Calculated properties

Task: estimate the r²SCAN result for monoclinic Co2 Sn3 (No. 15).
Answer: ρλ product along the least favorable axis 91.9 ×10⁻¹⁶ Ω m²

Q: What does r2SCAN+rVV10 give for SrCd2As2 (P-3m1)?
A: The electron density-of-states effective mass is 0.087 mₑ, the effective conduction band density of states (300 K) is 6.4e+17 cm^-3, the energy distance from the lowest conduction band to the next is 0.20 eV, the mh is 0.36 mₑ, the valence band DOS mass is 0.69 mₑ and the effective density of states at the valence band edge at 300 K is 1.4e+19 cm^-3.

Q: What does r²SCAN give for Pt2NbGe (Pmma)?
A: The distance between the nearest platinum and germanium atoms is 2.51 angstrom and the distance between the nearest niobium and germanium atoms is 2.73 angstrom.

Q: What does r²SCAN give for Ca2Mg3Ag4 (Cmce)?
A: The Ca 3d partial density of states at the Fermi level per eV per Ca atom is 0.60 and the Ag 4d partial density of states at the Fermi level per eV per Ag atom is 0.033.

Task: estimate the r²SCAN result for MgZrZn17 (R3m).
Answer: per-atom electron population of the occupied Zr(4d) states 3.9, EF-referenced center of mass of the occupied Zr 4d partial DOS -1.90 eV, per-atom electron population of the occupied Zn(3d) states 10 and EF-referenced center of mass of the occupied Zn 3d partial DOS -8.01 eV

Task: estimate the r²SCAN result for Gd3BiO4Cl4 (Amm2).
Answer: mean Bader atomic volume of gadolinium 15.1 Å^3, mean Bader atomic volume of bismuth 18.6 Å^3, mean Bader atomic volume of oxygen 12.0 Å^3 and mean Bader atomic volume of chlorine 25.7 Å^3

Task: estimate the r²SCAN result for triclinic Cu3 F1 O3 (No. 2).
Answer: electron density-of-states effective mass 2.9 mₑ, effective conduction band density of states (300 K) 1.2e+20 cm^-3, energy separation to the next conduction band of the same spin 0.03 eV, mh 2.4 mₑ, valence band DOS mass 4.0 mₑ and effective density of states at the valence band edge at 300 K 2e+20 cm^-3

Q: What does HSE give for Zr3Ru4Sn (R-3m)?
A: The computed min. direct gap is 0.49 eV, the computed energy gap including spin-orbit interaction is 0.47 eV and the computed minimum direct band gap with spin-orbit coupling is 0.47 eV.

Q: What does r²SCAN give for Cu5ZnAl2 (P4/mmm)?
A: The E_form is -0.18 eV atom⁻¹.

Task: estimate the r²SCAN result for ScC (Pnma).
Answer: mean Bader atomic volume of scandium 10.1 Å^3 and mean Bader atomic volume of carbon 14.8 Å^3

Task: estimate the r²SCAN result for tetragonal Dy1 O8 Pm1 V2 (No. 119).
Answer: distance between the nearest vanadium and oxygen atoms 1.71 angstrom, distance between the nearest dysprosium and oxygen atoms 2.33 angstrom and distance between the nearest promethium and oxygen atoms 2.36 angstrom

Q: What does r²SCAN give for orthorhombic Ga1 Hf1 Ti2 (No. 63)?
A: The shear modulus of elasticity is 52.8 GPa, the E-modulus is 138 GPa, the lateral contraction ratio ν is 0.31, the crystallographic density Dx is 7.93 g/cc, the bulk modulus is 119 GPa and the Ranganathan–Ostoja-Starzewski anisotropy index is 3.9.

Task: estimate the r²SCAN result for orthorhombic Ga7 Pd2 Y3 (No. 65).
Answer: ρλ product along the least favorable axis 36.8 ×10⁻¹⁶ Ω m²

Task: estimate the r²SCAN result for CaN2 (C2/c).
Answer: mean Bader atomic volume of calcium 11.9 Å^3 and mean Bader atomic volume of nitrogen 13.4 Å^3

Task: estimate the r²SCAN result for Ba2Pt6GeSb (R-3m).
Answer: σ_abs/V for a small spherical nanoparticle in water at λ = 400–700 nm 17 μm²/μm³ and σ_abs/V for a small spherical nanoparticle in water at λ = 700–1350 nm 6.8 μm²/μm³

Task: estimate the r²SCAN result for tetragonal Mo2 Na1 O8 Pu1 (No. 82).
Answer: effective mass of electrons 8.10 mₑ

Q: What does r2SCAN+rVV10 give for orthorhombic TaC₂H₆SeCl₅ (No. 36)?
A: The effective mass of electrons is 8.50 mₑ.

Q: What does r²SCAN give for AcAsO3 (P21/m)?
A: The hole mass along an axis tilted 15° from [101̄] is 0.75 mₑ, the hole mass along an axis tilted 5° from [101] is 1.3 mₑ and the hole effective mass along b is 7.4 mₑ.

Task: estimate the r2SCAN+rVV10 result for the 119Sn nuclear gamma resonance (NGR) spectrum of monoclinic Np1 S4 Sn1 Tl2 (No. 10).
Answer: chemical isomer shift of tin relative to SnO₂ or CaSnO₃ 3.83 mm/s, quadrupole splitting (QS) at the Sn site -0.13 mm/s, tin electric field gradient (Vzz) 1.53 ×10²¹ V/m² and (Vxx − Vyy)/Vzz at the Sn site 0.56

Task: estimate the r2SCAN+rVV10 result for monoclinic C₃₂H₂₀Co₂N₂O₈ (No. 12).
Answer: effective hole mass mh parallel to [101] 7.0 mₑ

Q: What does r2SCAN+rVV10 give for alpha-S (Fddd)?
A: The E_above_hull is 0.0 meV/atom, the cohesive energy is 3.08 eV atom⁻¹ and the crystallographic density Dx is 2.12 g/cc.
In the lab, it shows a cohesive energy of 2.85 eV per atom (orthorhombic) and a density of 2.07 g/cm³ (octahedral (orthorhombic), 273 K).

Task: estimate the r2SCAN+rVV10 result for VTe2 (C2/m).
Answer: mean Bader atomic volume of vanadium 11.5 Å^3 and mean Bader atomic volume of tellurium 33.1 Å^3

Task: estimate the r2SCAN+rVV10 result for trigonal Mo1 S1 Se2 Te1 W1 (No. 156).
Answer: reflectivity at 450 nm 45 %, reflectivity at 550 nm 43 %, reflectivity at 633 nm 41 % and reflectivity at 650 nm 41 %

Q: What does r2SCAN+rVV10 give for CsTiSe3 (P-1)?
A: The splitting of the top two valence bands is 0.25 eV.

Q: What does r²SCAN give for monoclinic ordered MgIn₀.₅Ga₁.₅ (No. 15)?
A: The In 5s partial density of states at the Fermi level per eV per In atom is 0.12, the In 5p partial density of states at the Fermi level per eV per In atom is 0.37, the Ga 4s partial density of states at the Fermi level per eV per Ga atom is 0.12 and the Ga 4p partial density of states at the Fermi level per eV per Ga atom is 0.38.

Q: What does r²SCAN give for hexagonal As1 Cu2 P1 Sr2 (No. 187)?
A: The per-atom electron population of the occupied P(3p) states is 4.7 and the EF-referenced center of mass of the occupied P 3p partial DOS is -3.38 eV.

Q: What does r²SCAN give for orthorhombic Bi1 O8 Pa2 Pm1 (No. 47)?
A: The volume is 13.6 Å³/atom.

Q: What does r²SCAN give for orthorhombic Hf3 N1 Ta1 (No. 31)?
A: The DOS(EF) is 0.58 per eV per atom.

Q: What does r²SCAN give for PdAu4Sn (C2/m)?
A: The reflectivity at 450 nm is 57 %, the reflectivity at 550 nm is 59 %, the reflectivity at 633 nm is 64 % and the reflectivity at 650 nm is 65 %.

Task: estimate the r2SCAN+U result for PbCdCoO4 (Imma).
Answer: E_form -1.23 eV atom⁻¹

Task: estimate the r2SCAN+rVV10 result for C2H5ClZn (Pbca).
Answer: mean Bader atomic volume of zinc 14.8 Å^3, mean Bader atomic volume of carbon 10.8 Å^3, mean Bader atomic volume of hydrogen 6.6 Å^3 and mean Bader atomic volume of chlorine 27.2 Å^3

Q: What does r2SCAN+rVV10 shifted to the HSE06 gap give for rhombohedral Ag1 I6 Na2 Nd1 (No. 146)?
A: The n(E ⊥ c) at 589 nm is 2.10 and the index of refraction for c-polarized light (589 nm) is 2.01.